DFT results

At the GGA-PBEsol level, the band of the bend of CH bonded to two C and Ru (mixed with the C-C stretch of CH bonded to two C and Ru; the 3rd highest in wavenumber of 5 such; 2 modes per cell) at the reacting site before the step O-Ru(C5H5)* + H2O → O-Ru(OH)* + CpH (earlier: RuCp2 binds at O-H and loses Cp as CpH) on (101)-oriented alpha-cristobalite SiO₂ with 4.9 Q3 Si-OH surface sites per nm² (1.6 nm² surface cell) (remark: not checked against measurements; rough, from few k-points) shows an infrared intensity per cell, sum of the two in-plane polarizations of 14 km/mol. According to rev-vdW-DF2, the band of the rock of CH3 bonded to N (mixed with the antisymmetric deformation of CH3 bonded to N; the highest in wavenumber of 3 such; 3 modes per cell) at the reacting site after the step O-H* + Hf(NMe2)4 → O-Hf(NMe2)3* + HNMe2 on β-Si₃N₄(0001) surface terminated with 6.0 OH and 6.0 NH per nm² (1.5 nm² surface cell) (remark: not checked against measurements; the product may have lower forms) has an infrared band strength per cell for out-of-plane polarisation of 12 km/mol.